| crystal | symmetry | case | functional | remark | electron band mass [m_e] |
|---|---|---|---|---|---|
| orthorhombic HfGeTi$_2$O$_8$ | Pmm2, orthorhombic | - | rev-vdW-DF2 | - | 0.54 |
| tetragonal SnSi$_4$C$_5$ | I-4m2, tetragonal | - | BLYP | - | 0.31 |
| monoclinic Zn$_2$As$_2$O$_7$ | C2/m, monoclinic | - | DFT (r2SCAN) | - | 0.31 |
| monoclinic In$_2$AlPAs$_2$ | Cm, monoclinic | pressure: 8 GPa | MS2 | - | 0.11 |
| monoclinic YGa$_2$AlN$_4$ | Pm, monoclinic | - | DFT (LDA) | - | 0.22 |
| rhombohedral B$_6$N$_5$P | R32, rhombohedral | pressure: 1 GPa | GFN1-xTB (tight binding) | - | 1.30 |
| SrBiSbO6 | P312 | at 20 GPa | DFT-PBEsol | - | 0.40 |
| monoclinic BaB$_2$S$_4$ | Cc, monoclinic | biaxially strained by -1.2% in the (100) plane | PBEsol+D3 | doubtful: the k-points may have missed a band edge, or a crossing of bands | 1.44 |